DFT results

Calculations on one In atom on free-standing monolayer 1H-MoS2 with O in place of one S of the upper face (where it lands from below) with r2SCAN+rVV10 (remark: this method missed its lab check) yield a height above the sheet's mid-plane of -3.75 Å.
Calculations on a freestanding ZrO₂ membrane with (111) faces and 5 cation layers, derived from the monoclinic P21/c polymorph (with 3 NH3 taken up on each face per 49 Å² cell) with PBEsol on r2SCAN+rVV10 geometries (remark: not checked against measurements; sensitive to the arrangement of H) yield a magnitude of the difference between its faces' vacuum levels of 0.00 eV.
Calculations on the reaction Ru(EtCp)2(g) + 14 NH3(g) → Ru(s) + 14 HCN(g) + 23 H2(g) with RPBE//rev-vdW-DF2 (remark: this method missed its lab check, putting depositions too far uphill) yield an electronic reaction energy of 28.82 eV, a reaction free energy with each gas at 1 bar (200 °C) of 9.28 eV, a reaction free energy with each gas at 1 bar (300 °C) of 6.33 eV and a reaction free energy with each gas at 1 bar (400 °C) of 3.31 eV.
Calculations on one impact of a neutral 15 eV Ar atom on MoS₂ (monolayer) (incident along the normal, aimed at a point 0.1 Å from the highest atom, which is S, on a line that passes 0.10 Å from S at the top and 1.73 Å from Mo 1.6 Å below the top, slab at 0 K, depths below the host's highest atom, negative above it) with r2SCAN molecular dynamics (remark: one trajectory, not a mean) yield a depth of the projectile (at 1.3 fs) of -3.74 Å, a depth of the projectile (at 8.9 fs) of -3.09 Å, a depth of the projectile (at 16.7 fs) of -2.44 Å, a depth of the projectile (at 25.1 fs) of -1.80 Å, a depth of the projectile (at 29.4 fs) of -1.56 Å and a depth of the projectile (at 56.8 fs) of -1.26 Å.
With GGA-PBEsol, we obtain for Au-doped Cu Σ5 (310)[001] symmetric tilt grain boundary (fcc) (one solute atom per 0.81 nm²) (remark: only its sign in r2SCAN was checked against measurements) a Rice-Wang change in the work of separation per solute atom (negative if embrittling) (solute left where the cleavage finds it) of 0.15 eV.
Calculations on an In atom (bonded to 5 O at 2.01 to 2.30 Å) in amorphous InGaZnO4 of low density (5.24 g/cm³) (defect-free, quenched sample 6) with r2SCAN with semicore states (remark: such values missed their lab check, which had only other elements; a learned potential made the glass) yield a quadrupole coupling C_Q of ¹¹⁵In of -353 MHz.
Calculations on the B_Si-Hᵢ complex in sinoite (Si₂N₂O) (charge -1, spin 1/2, about C1 symmetry, nucleus: N with 3 Si at 1.71 to 1.74 Å, 2.59 Å from the atom with the most spin) with HSE (remark: this charge is never the stable one) yield a principal ¹⁴N hyperfine value (smallest in size) of 3.27 MHz, a principal ¹⁴N hyperfine value (middle in size) of 3.29 MHz, a principal ¹⁴N hyperfine value (largest in size) of 8.30 MHz and a core-polarization part of the isotropic ¹⁴N hyperfine coupling of -1.41 MHz.
Calculations on the metal atom (of those within 4 Å) whose 1s level changes most at interstitial H (charge +1) in non-crystalline In-Ga oxide of metal composition In:Ga = 3:1 with r²SCAN (remark: such values missed their lab check, which had only other elements; a learned potential made the glass; some sites include a lasting rearrangement of the glass) yield a size of the quadrupole coupling C_Q of ¹¹⁵In (mean over 12 sites where that is In) of 174 MHz, a size of the quadrupole coupling C_Q of ¹¹⁵In (lowest of 12 sites where that is In) of 55 MHz, a size of the quadrupole coupling C_Q of ¹¹⁵In (highest of 12 sites where that is In) of 329 MHz, a scatter (1σ) of the size of the quadrupole coupling C_Q of ¹¹⁵In (over 12 sites where that is In) of 79 MHz, a size of the quadrupole coupling C_Q of ¹¹⁵In (mean over the 4 sites where it's bonded to 5 O) of 109 MHz and a size of the quadrupole coupling C_Q of ¹¹⁵In (mean over the 7 sites where it's bonded to 6 O) of 220 MHz.
With RPBE, we obtain for a near-interface Si dangling bond with three O neighbours in SiO₂/Si(001) (model 2) (2.6 Å into the amorphous SiO2 from interface 1, total charge 0, reaction: Si-H + NH3 → Si-NH2 + H2) (remark: one path at one site in one model; not checked against measurements) an energy of the initial state relative to the neutral passivated site alone and NH3 in the gas of 0.34 eV, an energy of the transition state relative to the neutral passivated site alone and NH3 in the gas of 2.73 eV and an energy of the final state relative to the neutral passivated site alone and NH3 in the gas of 0.46 eV.
Calculations on a Si atom (in Cl3Si; bonded to 3 Cl, and to O of the surface) of reacted SiCl4 (split into Cl3Si (on Hf and O) and Cl (on Hf)) on clean monoclinic HfO₂(-111) surface (coverage 0.76 per nm²) with r2SCAN+rVV10 (remark: other products may be lower) yield a shortest bond length Si-Cl of 2.01 Å, a longest bond length Si-Cl of 2.08 Å, a bond length Si-O (to the surface) of 1.59 Å and a height above the adsorbate-free surface's top heavy atom of 1.6 Å.
With RPBE ΔSCF on r2SCAN+rVV10 geometries, we obtain for a surface Rh atom (bonded to 9 Rh, and to Nb of the adsorbate; 0.1 Å below the adsorbate-free surface's top heavy atom) beside intact adsorbed NbCl5 on Rh(111) (clean surface) (coverage 1.01 per nm²) (remark: its lab check passed, but had no case like this; at best metastable, as a reacted form is lower) a core-level Rh 3d5/2 binding energy (from the Fermi level, calibrated to one measured line) of 307.05 eV and a core-level Rh 3d5/2 binding-energy shift (relative to the substrate's own line) of -0.17 eV.
With LAK, we obtain for SrCu2Si2 (I4/mmm) (remark: not checked against measurements) a ballistic conductance per area (across the (001) plane) of 0.654 ×10¹⁵ S/m², a ballistic conductance per area (across the (100) plane) of 0.568 ×10¹⁵ S/m², a ballistic conductance per area (across the (110) plane) of 0.551 ×10¹⁵ S/m², a ballistic conductance per area (across the (101) plane) of 0.586 ×10¹⁵ S/m², a ballistic conductance per area (across the (111) plane) of 0.563 ×10¹⁵ S/m² and a ballistic conductance per area (mean over all planes) of 0.597 ×10¹⁵ S/m².
Calculations on the (021) boundary between twin-related grains of MnP-type NiSi with LAK + Landauer transport (remark: the same calculation in r2SCAN missed its lab check on pure metals' clean boundaries) yield a specific resistance of 2.62 fΩ m², a mean electron reflection probability of 59.7 % and a Landauer conductance per area of 0.2275 ×10¹⁵ S/m².
With rev-vdW-DF2, we obtain for adsorbed CH₃C(CH)N on Si-terminated Mo₃Si(110) a shortest bond from adsorbate C to surface Si of 1.86 Å, a shortest bond from adsorbate C to surface Mo of 2.38 Å, a shortest bond from adsorbate N to surface Si of 1.80 Å, a shortest bond from adsorbate N to surface Mo of 2.08 Å, a longest C-H bond length within the adsorbate of 1.10 Å and a longest C-C bond length within the adsorbate of 1.50 Å.
Calculations on gaseous PO2H⁺ (doublet, cation of: hydridodioxophosphorus) with ωB97X-D3(BJ) yield a shortest P-O distance (center to ligand) of 1.431 Å, a longest P-O distance (center to ligand) of 1.562 Å, a P-H distance of 1.411 Å, a smallest H-P-O angle of 106 degrees, a largest H-P-O angle of 129 degrees and a O-P-O angle of 125 degrees.
With RPBE//rev-vdW-DF2, we obtain for RhSi(201) (Pnma) (outer planes as cut: Rh/Si/Si/Rh at depths of 0.0/0.3/0.7/1.1 Å, axes: 5.6 × 3.1 × 6.4 Å) (remark: not checked against measurements) a work function of 4.48 eV.